Formula & Space group & Case & Method & Result \\
\hline
Li2CaPuS4 & I-4m2, tetragonal & - & r2SCAN & Pu 6d orbital occupancy per atom 2.5; Pu 5f orbital occupancy per atom 5.1; plutonium 5f band centre (filled states only, valence band top at zero) -1.15 eV; S 3p orbital occupancy per atom 4.9; sulfur 3p band centre (filled states only, valence band top at zero) -1.73 eV \\
Rb3Bi5Cu2S10 & Pnnm & - & r2SCAN+rVV10 shifted to the HSE06 gap & theoretical blueshift of the absorption onset from the bandgap 0.03 eV; direct-transition absorption onset at α = 10 × 10⁴ cm⁻¹ 3.02 eV; direct absorption coefficient at 589 nm 0.70 per μm; ideal solar cell efficiency η (thickness L = 0.5 μm, direct absorption) 21.7 % \\
SrBi2Cu2O4Se2 & I4/mmm, tetragonal & - & r2SCAN+rVV10 & DOS at the Fermi level (SOC included) 0.54 per eV per atom \\
CaPd6Au2 & P42/mnm, tetragonal & - & r2SCAN & real part ε_1 of the complex permittivity for 633 nm light -5.5; imaginary relative permittivity (2nk) at 633 nm 17 \\
Cs2MnZrS4 & Fddd, orthorhombic & - & r2SCAN+rVV10 & atomic volume 33 Å³/atom \\
Mn4ZnInN2 & P-6m2, hexagonal & - & r2SCAN & average Bader volume per Mn atom 11.3 Å3; average Bader volume per Zn atom 17.5 Å3; average Bader volume per In atom 21.7 Å3; average Bader volume per N atom 10.9 Å3 \\
CaCo2Mn4O12 & P1, triclinic & - & r2SCAN+U+rVV10 shifted to the HSE06 gap & RI (long-wavelength limit) 2.32; high-frequency relative permittivity 5.38; refractive index n (λ = 589 nm) 2.43; long-wavelength Δn 0.362; optical birefringence at 589 nm 0.416; V_d 15 \\
BaAl2Se2S2 & Cccm, orthorhombic & - & r2SCAN+rVV10 shifted to the HSE06 gap & index of refraction for a-polarized light (589 nm) 2.24; n_b(589 nm) 2.15; real part of the refractive index for E ∥ c at 589 nm 2.21 \\
Mg2Ag2Ga3 & C2/m, monoclinic & - & r2SCAN & E_f -0.1 eV per atom \\
Ca2AuBi & P4/mmm, tetragonal & - & r2SCAN+rVV10 & width of the hyperbolic frequency range 0.82 eV; average interband dielectric loss factor ε″ over the 800–2500 nm band 18 \\
LaAgAl4Ge2 & R-3m & - & r2SCAN & E_f -0.4 eV per atom \\
NdZn3 & Pnma, orthorhombic & - & r2SCAN & Nd 5d orbital occupancy per atom 3.0; E_F-referenced center of mass of the occupied Nd 5d partial DOS -1.87 eV; Zn 3d orbital occupancy per atom 10; E_F-referenced center of mass of the occupied Zn 3d partial DOS -7.24 eV \\
Ge(N2H6)F6·H2O & Pnma, orthorhombic & - & r2SCAN+rVV10 & shortest H–O distance 0.98 angstrom; shortest N–H distance 1.03 angstrom; shortest H–F distance 1.67 angstrom; shortest Ge–F distance 1.77 angstrom \\
CsRb2PdCl5 & P4/mbm & - & r2SCAN+rVV10 & DOS effective mass m_d* of the conduction band 12 m_0; effective density of states in the conduction band at 300 K 1.1e+21 cm^-3; E_CB2 − E_CB1 0.00 eV; hole mass 5.4 m_0; hole DOS effective mass 11 m_0; N_v at 300 K 9.3e+20 cm^-3 \\
CsBiSiS4 & P21/c, monoclinic & - & r2SCAN+rVV10 & DOS effective mass m_d* of the conduction band 1.5 m_0; effective density of states in the conduction band at 300 K 4.6e+19 cm^-3; E_CB2 − E_CB1 0.00 eV; hole mass 4.3 m_0; hole DOS effective mass 8.5 m_0; N_v at 300 K 6.2e+20 cm^-3 \\
KTP-type thallium titanyl phosphate & - & - & r2SCAN & m_h* (∥ a) 1.8 m_0; hole effective mass along the b axis 2.0 m_0; effective mass of holes in the c direction 5.5 m_0 \\
C34H26F2N10O4Pd & P-1, triclinic & - & r2SCAN+rVV10 & mean atoms-in-molecules (AIM) charge on Pd 0.83 e; mean atoms-in-molecules (AIM) charge on C 0.15 e; mean atoms-in-molecules (AIM) charge on O -0.52 e; mean atoms-in-molecules (AIM) charge on N -0.48 e; mean atoms-in-molecules (AIM) charge on H 0.09 e; mean atoms-in-molecules (AIM) charge on F -0.69 e \\
C10H14FN5O5 & P21, monoclinic & - & r2SCAN+rVV10 & m_e* 15.00 m_0 \\
Ca2LaAl & P4mm, tetragonal & - & r2SCAN & width of the hyperbolic frequency range 0.00 eV; average interband dielectric loss factor ε″ over the 800–2500 nm band 48 \\
Hf2ZrRh4Si4 & Immm & - & r2SCAN & intensity reflection coefficient at 450 nm 50 %; intensity reflection coefficient at 550 nm 50 %; intensity reflection coefficient at 633 nm 51 %; intensity reflection coefficient at 650 nm 51 % \\
SiI2Br & C2/m, monoclinic & - & HSE06 & theoretical VBM–CBM gap 4.0 eV \\
KBi(SO4)Cl2 & P212121, orthorhombic & - & r2SCAN & E_f -1.6 eV per atom \\
YRhSi3 & Cmmm, orthorhombic & - & r2SCAN & mean atoms-in-molecules (AIM) charge on Y 1.73 e; mean atoms-in-molecules (AIM) charge on Rh -1.77 e; mean atoms-in-molecules (AIM) charge on Si 0.01 e \\
In2IrO6 & P42/mnm & - & r2SCAN & mean atoms-in-molecules (AIM) charge on In 2.00 e; mean atoms-in-molecules (AIM) charge on Ir 2.30 e; mean atoms-in-molecules (AIM) charge on O -1.05 e \\
Sc5Pd2 & Ibam, orthorhombic & - & r2SCAN & maximum ρλ over the transport axes 38.7 ×10⁻¹⁶ Ω m² \\
CuCoBrCl3 & P1, triclinic & - & r2SCAN+U+rVV10 & N_v at 300 K 1.3e+20 cm^-3; splitting between the top valence band and the next same-spin band 0.18 eV; depth of the opposite-spin valence-band top below the VBM 0.06 eV \\
TbCo2Si2 & I4/mmm, tetragonal & - & r2SCAN & elastic stiffness C11 287 GPa; elastic stiffness C12 101 GPa; elastic stiffness C13 101 GPa; elastic stiffness C33 245 GPa; elastic stiffness C44 125 GPa; elastic stiffness C66 133 GPa \\
C11H10N4O3 & P-1, triclinic & - & r2SCAN+rVV10 & theoretical smallest direct gap 2.60 eV \\
Ca2Ir3InGa4 & P-4m2, tetragonal & - & r2SCAN & intensity reflection coefficient at 450 nm 54 %; intensity reflection coefficient at 550 nm 58 %; intensity reflection coefficient at 633 nm 62 %; intensity reflection coefficient at 650 nm 64 % \\
RbKHg2As2 & P-3m1, trigonal & - & r2SCAN+rVV10 & mean atoms-in-molecules (AIM) charge on Rb 0.77 e; mean atoms-in-molecules (AIM) charge on K 0.79 e; mean atoms-in-molecules (AIM) charge on Hg -0.11 e; mean atoms-in-molecules (AIM) charge on As -0.67 e \\
Y4GeAs2S & P2/m, monoclinic & - & r2SCAN & CIELAB lightness 65; redness (a*) 0.00; yellowness (b*) 0.00; CIE 1976 a,b chroma 0.00 \\
Sr3AlSn2 & Pnma, orthorhombic & 119Sn Mössbauer spectrum & r2SCAN & mean IS (vs. CaSnO3 or SnO2) 1.89 mm/s \\